Computed values

1. monoclinic Ge$_2$Mg$_2$SeS$_2$Te [Cm]: B3LYP median of the energy distribution of optical transitions 4.316 eV
2. tetragonal Cu$_2$ZnSnSe$_4$ [I-42m], Mn replacing Cu, substituted fraction x = 1/8: DFT-LDA (remark: doubtful: the moment doesn't fit the electron count, so bands are partly filled on this k-mesh) total spin moment per cell 4.519 μB, maximum local spin moment 4.299 μB
3. monoclinic SnGeSTe [Pm], two-dimensional crystal, layer count 2: HSE06 hybrid DFT (remark: doubtful) IP 5.12 eV
4. tetragonal BeGeSb$_2$ [I-42d], (110) surface plane, thickness t = 10.3 Å: MS-B86bl CBM depth below vacuum 4.52 eV
5. orthorhombic AgInBi [Immm], (001) surface plane, thickness t = 17.6 Å: vdW-DF3-opt1 (remark: doubtful) DOS within ~0.2 eV of E$_F$ 0.446 states/eV per atom
6. monoclinic InAlSe$_2$ [Cc], neutral In vacancy, periodic cell with 32 atoms: DFT-LDA calculated largest spacing between adjacent energy levels near the Fermi level 0.911 eV, calculated HOMO-LUMO energy gap ΔE$_{HL}$ 0.000 eV
7. hexagonal CdSnS$_2$ [P6$_3$mc], (11-20) surface plane, thickness t = 9.9 Å: r2SCAN meta-GGA CBM depth below vacuum 3.71 eV
8. orthorhombic Tl$_2$SnTe$_5$ [Fmmm], As replacing Te (site 2 of 4), substituted fraction x = 1/20: DFT (PBEsol) (remark: doubtful: the k-mesh, or the interpolation on it, may be too coarse) cell length a 11.57 angstrom, cell length b 11.65 angstrom
9. orthorhombic MgZr$_5$ScSn [Amm2]: HSE06 hybrid DFT calculated band-gap energy 0.00 eV
10. LuCoO3 perovskite [Pnma], (100) surface, 10.8 Å film: r2SCAN meta-GGA avg. NN distance r$_{NN}$ 1.940 angstrom, slab thickness between the outermost nuclei 9.956 angstrom, minimum interatomic distance 1.829 angstrom
11. tetragonal K$_2$NaNbO$_4$ [I-4], (100) surface plane, thickness t = 5.7 Å: HSE12s CBM depth below vacuum 0.72 eV
12. tetragonal Ba$_2$GaAl$_4$Si$_3$ [P-4m2], neutral Ga-on-Al antisite (site 2 of 3), relative to the pure elements, supercell of 30 atoms: HSE06 hybrid DFT (remark: doubtful: it includes the strain energy of another functional's geometry) E$_f$ -0.12 eV
13. Hf2PSe2 [R-3m], sheet, 2 layers: r2SCAN+D3(BJ) avg. NN distance r$_{NN}$ 2.631 angstrom, out-of-plane distance between the outermost atoms 15.42 angstrom, mean interlayer d-spacing 9.228 angstrom
14. triclinic Al$_3$GaSe$_2$S$_2$Te$_2$ [P1]: DFT (PBEsol) (remark: doubtful) m$_h$* (harmonic average over directions) 1.680 mₑ
15. tetragonal FeRh$_4$ZnSn$_2$ [P4/mmm]: r2SCAN meta-GGA net magnetization 0.53 Bohr magnetons per atom
16. tetragonal Ta$_4$Nb$_4$Mo [I4/mmm], (100) surface plane, thickness t = 9.8 Å: HSE12 calculated band-gap energy 0.00 eV
17. In2SnBr2I2 [P-1], neutral Br interstitial, 35-atom cell, from the pure elements: r2SCAN meta-GGA (remark: doubtful: it includes the strain energy of another functional's geometry) E$_f$ -0.33 eV
18. rhombohedral InGa$_4$PSb$_4$ [R3m], (11-20) surface plane, thickness t = 4.3 Å: HSE06 hybrid DFT calculated minimum direct energy gap 2.001 eV
19. tetragonal Hf$_2$Pt$_3$Pd [P4mm]: DFT (PBEsol) E$_f$ -0.98 eV atom⁻¹
20. rhombohedral InGa$_4$NAs$_4$ [R3m], (11-20) surface plane, thickness t = 5.9 Å: HSE06 hybrid DFT CBM depth below vacuum 4.30 eV
21. tetragonal BeCN$_2$ [I-4m2], (100) surface plane, thickness t = 14.8 Å: r2SCAN+rVV10 surface energy σ 0.66 J/m^2
22. tetragonal Ag$_2$MnI$_4$ [P-42m]: rVV10 maximum local spin moment 4.369 μB
23. CuCNS [P63mc], I substituting for S, 1 in 8: DFT (PBEsol) total spin moment per cell 1 μB, maximum local spin moment 0.353 μB
24. MgScZr2C [P4/mmm], Mn substituting for Mg, 1 in 8: PET-OMat-S (machine-learned potential) substitutional energy 1.17 eV
25. triclinic ZnAl$_2$Se$_3$Te [P1], Cu replacing Zn, substituted fraction x = 1/5: r2SCAN+D3(BJ) calculated largest spacing between adjacent energy levels near the Fermi level 2.059 eV, calculated HOMO-LUMO energy gap ΔE$_{HL}$ 0.214 eV
26. MoW7N8 [Imm2]: DFT (PBEsol) calculated band-gap energy 0.00 eV
27. Sc5As3 [P63/mcm], neutral Sc vacancy (8-fold site), 48-atom cell: r2SCAN meta-GGA average outward breathing displacement of the defect's nearest neighbours -0.028 angstrom, maximum displacement of a host atom from its unrelaxed position 0.189 angstrom
28. KTaN2 [I-42d], neutral K vacancy, 32-atom cell, from the pure elements: HSE06 hybrid DFT (remark: doubtful: it includes the strain energy of another functional's geometry) E$_f$ 3.38 eV
29. MgCdZn2Te4 [R3m], neutral Cd-on-Zn antisite (site 1 of 2), 32-atom cell, from the pure elements: r2SCAN meta-GGA E$_f$ -0.04 eV
30. orthorhombic CoNi$_2$Cu$_3$Al$_6$ [Cmmm], Au replacing Ni, substituted fraction x = 1/4: DFT (PBEsol) cell length a 5.912 angstrom, cell length b 17.43 angstrom, lattice constant c 2.923 angstrom, average nearest-neighbor distance at the 8-coordinate dopant site 2.620 angstrom, volumetric strain based on volume per atom 2.978 %
31. monoclinic Ag$_4$Zn [C2/m], Pt replacing Ag, substituted fraction x = 1/24: r2SCAN+SOC DOS within ~0.4 eV of E$_F$ 0.265 states/eV per atom
32. AsP3 [Pm], sheet, 2 layers: rVV10 (remark: doubtful) CBM depth below vacuum 4.26 eV